Simulation summary

N2(a) → 2 N(a) over Ru(0001) predosed with O to 11.8 atoms/nm² (1.02 nm² surface supercell) was studied in harmonic transition-state theory on optB88-vdW//rev-vdW-DF2 (remark: the same calculation in rev-vdW-DF2 missed its lab check on clean surfaces' barriers), where its log10(k_f/s⁻¹) at 200 °C equals -22.0, its log10(k_f/s⁻¹) at 300 °C equals -16.2, its log10(k_f/s⁻¹) at 400 °C equals -12.0, its log10 of the reverse reaction rate per site in s⁻¹ at unit coverages and 300 °C equals -7.4 and its base-10 logarithm of the reaction probability per incident gas molecule at 300 °C, if not blocked by the layer equals -29.5.
CH3NC(CH3)(O)NCH3* dissociation into CH3NC(CH3)O* and CH3N* on Ir(111) was studied in harmonic transition-state theory on rev-vdW-DF2 (remark: this method missed its lab check on barriers), where its log10(k_f/s⁻¹) at 200 °C equals 10.1, its log10(k_f/s⁻¹) at 300 °C equals 10.7, its log10(k_f/s⁻¹) at 400 °C equals 11.1 and its log10 of the reverse reaction rate per site in s⁻¹ at unit coverages and 300 °C equals -5.2.
Within harmonic transition-state theory on RPBE//rev-vdW-DF2, BHF2* → BHF* + F* on Mo(111) is found to have a log10(k_f/s⁻¹) at 200 °C of 8.9, a log10(k_f/s⁻¹) at 300 °C of 9.6, a log10(k_f/s⁻¹) at 400 °C of 10.1, a log10 of the reverse reaction rate per site in s⁻¹ at unit coverages and 300 °C of 5.1 and a reactive sticking coefficient at 300 °C (log10) of -2.0.
Within harmonic transition-state theory on RPBE//rev-vdW-DF2, the reaction Rh(acac)(cod)* → Rh(acac)* + cod* on Rh(211) precovered with 11.2 H per nm² (1.78 nm² cell, acac: acetylacetonate, cod: 1,5-cyclooctadiene) (remark: a lower path may have been missed; only an estimate, as no saddle converged; may be too fast, as any rise to the separated fragments isn't counted; the reactant is unbound in this method, so this means little) is found to have a log10(k_f/s⁻¹) at 200 °C of 4.6, a log10(k_f/s⁻¹) at 300 °C of 6.1 and a log10(k_f/s⁻¹) at 400 °C of 7.1.